DFT results

Within DFT (r2SCAN), fcc Ir Σ3(112)[1-10] symmetrical tilt grain boundary with Cu solute (one segregated atom for every 0.72 nm² of boundary) (remark: not checked against measurements) is found to have a free surface segregation energy E_seg (bulk Ir substitutional reference, most stable site on either fracture surface, exothermic negative) of -0.89 eV.